Simulation summary

V-Cr-Mn compound V4CrMn (P4/mmm, no. 123), under biaxial strain of -1.2% in the (100) plane
functional: PET-OMat-S (machine-learned potential)
energy relative to the unstrained cell: 4.314 meV/atom
mean in-plane stress, positive in tension: -4.635 GPa

Ga5InAsSb5 (P3m1, no. 156), +1.2% strain applied along the [0001] axis
functional: AM05
energy relative to the unstrained cell: 1.108 meV/atom
uniaxial stress, positive in tension: 1.112 GPa

U-Co-Ga compound UCoGa5 (P4/mmm, no. 123), under biaxial strain of +1.5% in the (001) plane, other dimensions fixed
functional: PET-MAD-S 1.6 (machine-learned potential)
energy relative to the unstrained cell: 5.568 meV/atom
mean in-plane stress, positive in tension: 3.432 GPa

cesium rubidium lanthanum oxide (CsRbLa2O4) (P-6m2, no. 187), -3% strain applied along the [1-100] axis
functional: SevenNet-l3i5 (machine-learned potential)
energy relative to the unstrained cell: 6.687 meV/atom
uniaxial stress, positive in tension: -3.387 GPa

Pb2SeS (P4/mmm, no. 123), strained +3% in shear between [001] and [110]
functional: OFR2
energy relative to the unstrained cell: 1.406 meV/atom
shear stress: 0.551 GPa

uranium cobalt phosphide (UCoP2) (P4/nmm, no. 129), +1% strain applied along the [001] axis
functional: r²SCAN
remark: doubtful
energy relative to the unstrained cell: 0.757 meV/atom
uniaxial stress, positive in tension: 1.637 GPa

SrMg2Hg6 (Immm), +2.4% biaxial strain in the (001) plane
functional: HSE06
remark: doubtful
energy relative to the unstrained cell: 4.994 meV/atom

sodium chloride (NaCl) (R3m, no. 160), under biaxial strain of +3% in the (11-20) plane, other dimensions fixed
functional: PBEsol
energy relative to the unstrained cell: 4.115 meV/atom
mean in-plane stress, positive in tension: 0.975 GPa

Ta5Nb2 (I4/mmm), -3% biaxial strain in the (001) plane
functional: PET-OMAD-S (machine-learned potential)
energy relative to the unstrained cell: 14.96 meV/atom
mean in-plane stress, positive in tension: -5.495 GPa

W3S2Se2Te2 (P3m1), -3% biaxial strain in the (0001) plane, other dimensions held
functional: r2SCAN+D3(BJ)
energy relative to the unstrained cell: 30.87 meV/atom
mean in-plane stress, positive in tension: -8.008 GPa

vanadium titanium carbide (VTi5C6) (C2/m, no. 12), under biaxial strain of -0.75% in the (100) plane
functional: MACE-MPA-0 (machine-learned potential)
energy relative to the unstrained cell: 2.058 meV/atom
mean in-plane stress, positive in tension: -4.477 GPa

Fe-Co compound Fe7Co2 (P-3m1, no. 164), under biaxial strain of +1.5% in the (0001) plane, other dimensions fixed
functional: PBEsol
remark: doubtful
energy relative to the unstrained cell: 7.062 meV/atom

strontium tin titanium oxide (SrSn3Ti4O12) (Amm2, no. 38), -1.5% strain applied along the [010] axis
functional: PBEsol
energy relative to the unstrained cell: 1.083 meV/atom
uniaxial stress, positive in tension: -1.838 GPa

Mg-Zr compound Mg5Zr4 (I4/mmm, no. 139), under biaxial strain of +2% in the (110) plane
functional: MACE-MPA-0 (machine-learned potential)
energy relative to the unstrained cell: 3.895 meV/atom
mean in-plane stress, positive in tension: 1.303 GPa

B20 CoSi, -1% strain applied along the [111] axis
functional: LDA
energy relative to the unstrained cell: 1.192 meV/atom
uniaxial stress, positive in tension: -3.568 GPa

platinum nickel silicide (PtNiSi2) (Pm, no. 6), under biaxial strain of +1.6% in the (001) plane, other dimensions fixed
functional: SevenNet-l3i5 (machine-learned potential)
energy relative to the unstrained cell: 7.576 meV/atom
mean in-plane stress, positive in tension: 5.328 GPa

Ba2Ge2AsP3 (C2, no. 5), -0.8% strain applied along the [001] axis
functional: PET-OMat-S (machine-learned potential)
energy relative to the unstrained cell: 0.383 meV/atom
uniaxial stress, positive in tension: -0.558 GPa

In2Ni3Se2 shandite, +0.5% strain applied along the [1-100] axis
functional: PET-OMAD-S (machine-learned potential)
energy relative to the unstrained cell: 0.118 meV/atom
uniaxial stress, positive in tension: 0.449 GPa

cadmium gadolinium oxide (CdGd3O) (R-3m, no. 166), -1% strain applied along the [0001] axis
functional: CHGNet 0.3.0 (machine-learned potential)
energy relative to the unstrained cell: 0.464 meV/atom
uniaxial stress, positive in tension: -0.592 GPa

CoNi2Cu3Al6 (Pm), +4.5% biaxial strain in the (001) plane
functional: r²SCAN
remark: doubtful
energy relative to the unstrained cell: 34.27 meV/atom
mean in-plane stress, positive in tension: 9.472 GPa

Ag3InP2O8 (C2/m), -1.5% biaxial strain in the (001) plane
functional: MACE-MPA-0 (machine-learned potential)
energy relative to the unstrained cell: 1.966 meV/atom
mean in-plane stress, positive in tension: -1.569 GPa

zirconium platinum sulfide (ZrPtS4) (P2/m, no. 10), +1% strain applied along the [001] axis
functional: r2SCAN+D3(BJ)
energy relative to the unstrained cell: 0.576 meV/atom
uniaxial stress, positive in tension: 0.895 GPa

La6SbBi5 (C2/m, no. 12), -0.75% strain applied along the [100] axis
functional: MACE-MPA-0 (machine-learned potential)
energy relative to the unstrained cell: 0.421 meV/atom
uniaxial stress, positive in tension: -0.487 GPa

CH4N2Se (Pmc21), +1.8% shear strain between [100] and [001]
functional: PET-OMat-S+D3(BJ) (machine-learned potential)
energy relative to the unstrained cell: 0.025 meV/atom
shear stress: 0.030 GPa